| compound | space group | case | functional | mean nearest-neighbor separation [Å] | thickness t measured between outermost atomic centres [Å] | average layer-to-layer distance [Å] |
|---|---|---|---|---|---|---|
| trigonal ordered InSe0.5S0.5 | P-3m1 | 2D sheet, 2-layer stack | PBE+D3(BJ) | 2.593 | 13.44 | 8.078 |